Compound  Symmetry  System  Method  Result  experimental value
PbCd₂Te₄  I-42m, #121  -  r2SCAN+rVV10  shear modulus 9 GPa; elastic modulus (E) 23 GPa  -
U₃Au₃Sn₄  I-43d, #220  -  r²SCAN  magnetic moment per atom 0.00 μB/atom  -
Fe₂Co₂GaBi  P-6, #174  -  r²SCAN  bulk modulus B 74 GPa  -
KHf₂BTe₂  P-3m1, #164  -  r²SCAN  magnetic moment per atom 0.00 μB/atom  -
Sc2NSe  R-3m  -  r²SCAN  formation energy from the elements -1.91 eV per atom  -
(100) K₅La₄HO₈ surface  P-1, #2  -  r²SCAN  E_surf 0.72 J m-2  -
WSi2N4  P63/mmc  C on N's site  the study of a defect (r2SCAN+rVV10, against HSE06's band edges)  defect formation enthalpy at mid-gap E_F under the growth conditions most favourable to the defect 1.16 eV  -
BiRu3O9  R-3  -  r2SCAN+rVV10  interlayer slip barrier per unit area 2.20 meV/Å²  -
LiTaIr₃  R-3m, #166  -  r²SCAN  magnetic moment per atom 0.00 μB/atom  -
NbNi₄IrCuTe₂  C2/m, #12  element: Cu  r2SCAN, with a core hole  mean E_B(Cu 2p3/2) with the core hole included 932.93 eV; range of Cu 2p3/2 core-level binding energies across sites 0.00 eV  -
Cs2Cd3S4  Ccce  -  r2SCAN+rVV10  formation energy from the elements -1.07 eV per atom  -
orthorhombic SnF₂  -  -  DD-RSH-CAM with spin-orbit coupling  theoretical smallest vertical gap relative to the band gap E_g, both from DD-RSH-CAM 0.78 eV  -
La₃BSb  Pm-3m, #221  -  r²SCAN  cell volume per atom 29.8 A^3/atom  -
(131) Li₂HfO₃ surface  C2/c, #15  -  r²SCAN  valence band maximum below the vacuum level 5.78 eV  -
ScCoSi  Pnma, #62  -  r²SCAN  maximum local magnetic moment 0.63 μ_B; magnetization 0.00 T; magnitude of the spin polarization at the Fermi level 0.00 %; FM stabilisation energy against the most favourable competing order -8 meV per magnetic atom  -
RuRhAs₂  Pmc2₁, #26  -  HSE06  theoretical E_g 0.00 eV  -
(001) Cs₄In₃AlTe₈ surface  Cc, #9  -  r2SCAN+rVV10  E_surf 0.21 J m-2  -
Zr9Ta2C10O2  P-3m1  -  r²SCAN  cell volume per atom 12.5 A^3/atom  -
Hg₇Te  P-4m2, #115  -  r2SCAN+rVV10  formation energy from the elements 0.03 eV per atom  -
Zr5C2Te3  P-6m2  no spin  r²SCAN  formation energy from the elements -1.03 eV per atom  -
Ca₉Nb₂O₉  I4/mmm, #139  -  r²SCAN  magnetic moment per atom 0.00 μB/atom  -
CuMg₃AlTe₅  P3m1, #156  -  r2SCAN+rVV10  bulk modulus B 53 GPa  -
LuTa₂B₆  R-3m, #166  -  r²SCAN  volumetric mass density 11.62 g/cm^3; E_hull (compound itself excluded from the hull) 11 meV atom⁻¹; atomization energy per atom 7.19 eV per atom; electronic density of states at the Fermi level N(E_F) 0.19 per eV per atom  -
FeOF  Pnma, #62  -  r2SCAN+U  maximum local magnetic moment 3.86 μ_B; magnetization 0.00 T; FM stabilisation energy against the most favourable competing order -222 meV per magnetic atom  FeOF (tetragonal, P42/mnm): ordered moment = 4.8 μB (for Fe, neutron diffraction)